{"compound": "V_O with added N near the a-HfO2/a-InGaZn4O7 interface", "system": "0.9 Å into the amorphous InGaZn4O7 from interface 2", "method": "TASK", "remark": "one site in one model; shallow levels aren't counted; the defect moves or rebonds away from this site; includes a wider rearrangement of the stack; a more oxidized form may be more stable", "lowest-formation-energy charge state with the Fermi level at the valence band edge of amorphous InGaZn4O7 [e]": 5}